{"formula": "Er2BiTe", "sg": "R-3m", "xc": "DFT (PBEsol)", "net magnetic moment μ [Bohr magnetons per atom]": 1.25}
{"formula": "NiAuBi2", "sg": "P-3m1", "xc": "DFT (PBEsol)", "compression modulus [GPa]": 95}